Simulation summary

Within r2SCAN ΔSCF on r2SCAN+rVV10 geometries, a surface Ti atom (bonded to 5 N, and to O of the adsorbate; 0.1 Å below the adsorbate-free surface's top heavy atom) beside intact adsorbed AlMe2(OiPr) on bare TiN(100) (coverage 0.86 per nm²) (remark: its lab check passed, but had no case like this; its calibration, in a metal, may not carry over) is found to have a core-level Ti 2p3/2 binding energy (from the Fermi level, calibrated to one measured line) of 454.93 eV.

A surface Ti atom (bonded to H and 8 Si; level with the adsorbate-free surface's top heavy atom) beside reacted Ta(NtBu)(NEt2)3 (split into C12H29N3Ta (on Si and Ti) and C4H10N (on Si and Ti)) on pristine (001) facet of C54-type TiSi2 (coverage 0.64 × 10¹⁴ cm⁻²) was studied in PBEsol ΔSCF on r2SCAN+rVV10 geometries (remark: its lab check passed, but had no case like this; the thin slab distorts; the surface is metastable, as it has a lower form; its calibration, in a metal, may not carry over; other products may be lower), where its core-level Ti 2p3/2 binding energy (from the Fermi level, calibrated to one measured line) equals 453.77 eV.

Within PBEsol ΔSCF on r2SCAN+rVV10 geometries, a surface Ti atom (bonded to 5 O, and to O of the adsorbate; 1.5 Å below the adsorbate-free surface's top heavy atom) beside the adsorbed product of the step O-Ti(OiPr)3* + H2O → O-Ti(OH)(OiPr)2* + iPrOH (earlier: Ti(OiPr)4 binds at O-H and loses OiPr as iPrOH) on hydroxylated anatase TiO2(001), with 4.7 terminal OH per nm² (coverage 0.78 per nm²) (remark: its lab check passed, but had no case like this; the real surface's full reconstruction is left out; its calibration, in a metal, may not carry over; the product may have lower forms; less sure for a transition metal in a compound) is found to have a core-level Ti 2p3/2 binding energy (from the vacuum level of the adsorbate-free surface, calibrated to one measured line) of 462.82 eV.

Within r2SCAN ΔSCF, a Ti atom (bonded to 1 O at 2.00 Å and 5 N at 2.07 to 2.21 Å; 2.5 Å from the defect's centre; in the electrode's outer plane) at interstitial H (2.4 Å into the amorphous HfO2 from the electrode's outer plane) in a stack of sandwich of non-crystalline HfO2 between TiN(001) slabs (oxygen content raised by 5.2 atoms per nm²) (remark: atoms' shifts narrowly missed their lab check; one small model of the interface; the stack has a lower, rebuilt form) is found to have a core-level Ti 2p3/2 binding energy (from the Fermi level, calibrated to one measured line) of 455.93 eV and a core-level Ti 2p binding-energy shift (relative to the mean line inside the electrode without the defect) of 0.87 eV.